formula & space group & system & functional & remark & result \\
\hline
Ni3Ti-type HfPd$_3$ & - & p-type conduction & r²SCAN + SOC & The undoped crystal's own electrons and holes change the coefficient by 10 μV/K or more up to 10²¹ per cm³ at 300 K, up to 10²¹ at 600 K and up to 10²¹ at 900 K, and the second set's often at heavier doping and lower temperature too. Those values hang on the overlap, and on giving electrons and holes the same relaxation time. HSE06 gives these bands no gap & S at carrier concentration 1e+18 cm⁻³ and T = 900 K 8 μV K⁻¹; S at carrier concentration 1e+19 cm⁻³ and T = 900 K 8 μV K⁻¹; S at carrier concentration 1e+20 cm⁻³ and T = 900 K 8 μV K⁻¹ \\
Ti$_3$NiIr$_2$InAl$_2$ & No. 38 & Ir-193 Mossbauer data & r2SCAN & - & quadrupolar splitting for Ir 4.18 mm/s; electric field gradient V$_{zz}$ at Ir 25.8 ×10²¹ V/m²; electric field gradient asymmetry η at the iridium nucleus 0.56 \\
FeCo$_2$Zn & No. 123 & - & r²SCAN + SOC & - & m$_{orb}$(Fe) for M ∥ c 0.048 Bohr magnetons; Fe orbital magnetic moment (spin quantization axis along a) 0.046 Bohr magnetons \\
CrCo$_5$Pt$_6$ & No. 71 & - & r2SCAN & - & mean atoms-in-molecules (AIM) basin volume for Cr 9.4 Å^3; mean atoms-in-molecules (AIM) basin volume for Co 10.2 Å^3; mean atoms-in-molecules (AIM) basin volume for Pt 17.1 Å^3 \\
Y$_3$AuO$_6$ & No. 2 & - & r2SCAN & - & electric field gradient V$_{zz}$ at Au 12.2 ×10²¹ V/m²; electric field gradient asymmetry η at the gold nucleus 0.56; modulus of the gold nuclear quadrupole coupling e²Qq/h 162 MHz; position of the highest-frequency peak in the gold NQR spectrum 85.1 MHz \\
ScAu$_4$ & No. 87 & - & r2SCAN & - & modulus of the gold nuclear quadrupole coupling e²Qq/h 101 MHz; position of the highest-frequency peak in the gold NQR spectrum 52.6 MHz \\
apatite-type Sr$_5$(PO$_4$)$_3$Cl & - & temperature: 300 K & r2SCAN & - & mode-heat-capacity-weighted average anharmonic linewidth as a percentage of frequency 4.3 \\
YAlF$_6$ & No. 225 & native F interstitial, at the chemical potential limit most favorable to the defect & r²SCAN with HSE06 band edges & - & formation energy E$_f$ of the defect with charge +1 for a Fermi level at the top of the valence band 0.91 eV \\